BaTe3 (space group P-421m), anion: Te
functional: r2SCAN+rVV10
hydrolysis reaction energy ΔE for H2Te generation: 0.45 eV per H₂O